LAK on r2SCAN geometries run on a-Ga-Zn-O (cation ratio Ga:Zn = 1:5), O atom (bonded to 5 Zn; 3.94 Å from the defect) at interstitial H (charge -1; as a hydroxyl; nearest metals Ga at 2.4 Å, Zn at 2.5 Å, Zn at 2.5 Å, Zn at 2.6 Å and Zn at 3.0 Å) (remark: such values missed their lab check; a learned potential made the glass; it may ionize in a larger cell; metals trap two of the electrons, and in HSE06 such forms are almost never as stable as charge +1; includes a lasting rearrangement of the glass) finished: quadrupole coupling C_Q of ¹⁷O = 1.56 MHz